Computed values

MnHfF6 (space group #148), in the MnTiF6 lattice; r2SCAN+rVV10; largest spin moment on one atom: 4.403 μB
K2CdGeSe4 (space group #121); PBEsol; static permittivity: 9.8
Cd2Ge2As3P (space group C2); PBEsol; calculated band gap: 0.00 eV
Cs2K2ZnSb2 (space group #166); SOGGA; elastic constant C13: 4.30 GPa; elastic constant C33: 32.47 GPa; elastic constant C44: 4.09 GPa; Poisson's ratio (Hill average): 0.276; longitudinal speed of sound in a polycrystal: 2.446 km/s; transverse speed of sound in a polycrystal: 1.361 km/s
PtBiTe (space group Pmn21), +0.8% uniaxial strain along [001]; PET-OMAD-S (machine-learned potential); energy relative to the unstrained cell: 0.312 meV/atom; uniaxial stress, positive in tension: 0.525 GPa
NaLiZrSe3 (space group #12), under biaxial strain of -0.8% in the (001) plane; HSE06; volume: 22.2 Å³/atom
SrRhNi (space group #74); PBEsol; density of states within about 0.2 eV of the Fermi level: 0.849 states/eV per atom; shear modulus (Hill average): 45.80 GPa; Young's modulus (Hill average): 120.3 GPa; Poisson's ratio (Hill average): 0.314; longitudinal speed of sound in a polycrystal: 4.594 km/s; transverse speed of sound in a polycrystal: 2.393 km/s
Cd2Zn3S4Se (space group R3m); PBEsol; elastic constant C13: 44.76 GPa; elastic constant C33: 125.7 GPa; elastic constant C44: 19.77 GPa; Poisson's ratio (Hill average): 0.339; longitudinal speed of sound in a polycrystal: 4.568 km/s; transverse speed of sound in a polycrystal: 2.252 km/s